Computed values

compound	case	theory	result
clean Si(100)-p(2×2) buckled-dimer surface after addition of 5.1 HCl per nm²	recoil ejection of Cl from the surface, single recoil event of 5.14 eV, outermost Cl knocked outward at 0° to the surface normal, 1 Cl-Si bond to the substrate, 1.18 nm² supercell at 0 K	r²SCAN molecular dynamics	normal component of the Cl kinetic energy after 10.11 fs 4.15 eV; normal component of the Cl kinetic energy after 22.4 fs 2.76 eV; normal component of the Cl kinetic energy after 35.6 fs 1.77 eV; normal component of the Cl kinetic energy after 55.4 fs 0.98 eV; normal component of the Cl kinetic energy after 79.6 fs 0.61 eV
Si₀.₅Ge₀.₅(100)-(2×1):H surface (initially one H per dimer atom) with HCl added at a coverage of 1.6 nm⁻²	recoil ejection of Cl from the surface, single recoil event of 4.934 eV, outermost Cl knocked outward at 0° to the surface normal, 1 Cl-Si bond to the substrate, 1.22 nm² supercell at 0 K	r²SCAN molecular dynamics	normal component of the Cl kinetic energy after 10.24 fs 4.03 eV; normal component of the Cl kinetic energy after 22.65 fs 2.74 eV; normal component of the Cl kinetic energy after 38.05 fs 1.69 eV; normal component of the Cl kinetic energy after 55.65 fs 1.03 eV; normal component of the Cl kinetic energy after 77.65 fs 0.71 eV
α-cristobalite SiO2(101) with 4.9 single silanols per nm², then modified (added HCl: 0.6 per nm²)	recoil ejection of Cl from the surface, 6.793 eV Cl recoil perpendicular to and away from the surface, site 1.59 Å below the outermost atom, 1 Cl–Si surface bond, cell area 1.63 nm², 0 K, one run	r²SCAN molecular dynamics	normal component of the Cl kinetic energy after 8.79 fs 5.61 eV; normal component of the Cl kinetic energy after 19.29 fs 3.92 eV; normal component of the Cl kinetic energy after 31.29 fs 2.66 eV; normal component of the Cl kinetic energy after 44.79 fs 1.92 eV; normal component of the Cl kinetic energy after 61.29 fs 1.43 eV; normal component of the Cl kinetic energy after 80.79 fs 1.10 eV